Computed values

CaI2N2 [C2/m]
functional: r2SCAN shifted to the HSE06 gap + spin-orbit coupling
refractive index extrapolated to infinite wavelength: 1.76
optical dielectric constant: 3.10
RI at 589 nm: 1.80
long-wavelength Δn: 0.080
birefringence at a wavelength of 589 nm: 0.085
Abbe's number: 26

AlRbTe2 [I4/mcm]
functional: r2SCAN+rVV10 shifted to the HSE06 gap
refractive index extrapolated to infinite wavelength: 2.38
optical dielectric constant: 5.69
RI at 589 nm: 2.55
long-wavelength Δn: 0.195
birefringence at a wavelength of 589 nm: 0.241
photon energy at which the direct absorption coefficient reaches 1 μm⁻¹: 3.36 eV

BiCsMgTe3 [P21/m]
functional: r2SCAN+rVV10 shifted to the HSE06 gap
refractive index extrapolated to infinite wavelength: 2.84
optical dielectric constant: 8.07
RI at 589 nm: 3.50
long-wavelength Δn: 0.335
birefringence at a wavelength of 589 nm: 0.884
photon energy at which the direct absorption coefficient reaches 1 μm⁻¹: 2.25 eV

Br2HKMg [P4/mmm]
functional: r2SCAN shifted to the HSE06 gap
refractive index extrapolated to infinite wavelength: 1.79
optical dielectric constant: 3.19
RI at 589 nm: 1.82
long-wavelength Δn: 0.055
birefringence at a wavelength of 589 nm: 0.055
Abbe's number: 31

Ce2Cs2S6Sn [C2/m]
functional: r2SCAN+rVV10 shifted to the HSE06 gap
refractive index extrapolated to infinite wavelength: 2.50
optical dielectric constant: 6.27
RI at 589 nm: 1.74
long-wavelength Δn: 0.456
birefringence at a wavelength of 589 nm: 0.904
photon energy at which the direct absorption coefficient reaches 1 μm⁻¹: 1.37 eV

FeMgO4Ti [P4122]
functional: r2SCAN+U shifted to the HSE06 gap
refractive index extrapolated to infinite wavelength: 2.11
optical dielectric constant: 4.44
RI at 589 nm: 2.22
long-wavelength Δn: 0.020
birefringence at a wavelength of 589 nm: 0.047
photon energy at which the direct absorption coefficient reaches 1 μm⁻¹: 2.53 eV

BeSb2 [C2/c]
functional: r2SCAN+rVV10 shifted to the HSE06 gap
refractive index extrapolated to infinite wavelength: 3.73
optical dielectric constant: 13.9
RI at 589 nm: 4.41
long-wavelength Δn: 0.047
birefringence at a wavelength of 589 nm: 0.124
photon energy at which the direct absorption coefficient reaches 1 μm⁻¹: 0.78 eV

Ag2CsS4Ta [Ama2]
functional: r2SCAN+rVV10 shifted to the HSE06 gap
refractive index extrapolated to infinite wavelength: 2.23
optical dielectric constant: 4.95
RI at 589 nm: 2.35
long-wavelength Δn: 0.086
birefringence at a wavelength of 589 nm: 0.097
Abbe's number: 12

AlGaO4Ra [P321]
functional: r2SCAN shifted to the HSE06 gap
refractive index extrapolated to infinite wavelength: 1.71
optical dielectric constant: 2.94
RI at 589 nm: 1.74
long-wavelength Δn: 0.014
birefringence at a wavelength of 589 nm: 0.016
Abbe's number: 49

CdF8RbSr2 [Pmmm]
functional: r2SCAN shifted to the HSE06 gap
refractive index extrapolated to infinite wavelength: 1.49
optical dielectric constant: 2.22
RI at 589 nm: 1.51
long-wavelength Δn: 0.103
birefringence at a wavelength of 589 nm: 0.117
photon energy at which the direct absorption coefficient reaches 1 μm⁻¹: 2.86 eV

CsRbSSe2Si [C2/m]
functional: r2SCAN+rVV10 shifted to the HSE06 gap
refractive index extrapolated to infinite wavelength: 1.97
optical dielectric constant: 3.87
RI at 589 nm: 2.03
long-wavelength Δn: 0.139
birefringence at a wavelength of 589 nm: 0.172
Abbe's number: 20

H7NaO16S4 [P1]
functional: r2SCAN+rVV10 shifted to the HSE06 gap
refractive index extrapolated to infinite wavelength: 1.53
optical dielectric constant: 2.34
RI at 589 nm: 1.54
long-wavelength Δn: 0.063
birefringence at a wavelength of 589 nm: 0.065
Abbe's number: 89

C2H3N5O2 [P21/c]
functional: r2SCAN+rVV10 shifted to the HSE06 gap
refractive index extrapolated to infinite wavelength: 1.73
optical dielectric constant: 2.98
RI at 589 nm: 1.76
long-wavelength Δn: 0.250
birefringence at a wavelength of 589 nm: 0.278
Abbe's number: 27

Ba2GeS10Sb4 [P42/mbc]
functional: r2SCAN+rVV10 shifted to the HSE06 gap
refractive index extrapolated to infinite wavelength: 2.73
optical dielectric constant: 7.44
RI at 589 nm: 3.01
long-wavelength Δn: 0.122
birefringence at a wavelength of 589 nm: 0.169
photon energy at which the direct absorption coefficient reaches 1 μm⁻¹: 2.43 eV

KAgReCl6 [P-31c]
functional: r2SCAN+rVV10 shifted to the HSE06 gap
refractive index extrapolated to infinite wavelength: 1.86
optical dielectric constant: 3.46
RI at 589 nm: 1.93
long-wavelength Δn: 0.066
birefringence at a wavelength of 589 nm: 0.101
Abbe's number: 13

CsNpSSe [P-3m1]
functional: r2SCAN+rVV10 shifted to the HSE06 gap
refractive index extrapolated to infinite wavelength: 2.51
optical dielectric constant: 6.30
RI at 589 nm: 2.65
long-wavelength Δn: 0.450
birefringence at a wavelength of 589 nm: 0.468
photon energy at which the direct absorption coefficient reaches 1 μm⁻¹: 1.43 eV